First-principles data

r2SCAN on HSE06 geometries run on monoclinic O2Zr, La-H pair (La_Zr–H_i), charge -1, spin 1/2, about C1 symmetry, nucleus: Zr with 7 O at 2.09 to 2.27 Å, 3.32 Å from the atom with the most spin (remark: not checked against measurements; this charge is never the stable one; the sign means little, as η is near 1) finished: quadrupolar coupling constant of ⁹¹Zr = -18.7 MHz
PBEsol on HSE06 geometries run on HfO4Zr (Pc), Al-Ga pair (Al_Zr–Ga_Hf), polar orthorhombic phase, Hf and Zr in alternate (001) planes, charge -1, spin 1/2, about C1 symmetry, nucleus: Zr with 7 O at 2.01 to 2.42 Å, 2.42 Å from the atom with the most spin (remark: this charge is never the stable one) finished: quadrupolar coupling constant of ⁹¹Zr = -33.0 MHz, Voronoi spin population of the atom = -0.009 electrons
HSE06 run on low quartz (O2Si), Hf-Zr pair (Hf_Si–Zr_Si), charge -1, spin 1/2, about C1 symmetry, nucleus: Zr with 4 O at 1.97 to 2.00 Å, part of the defect and with the most spin (remark: not checked against measurements; a lower, rearranged state exists; the sign means little, as η is near 1) finished: quadrupolar coupling constant of ⁹¹Zr = 56.4 MHz, quadrupolar asymmetry parameter ηQ = 0.90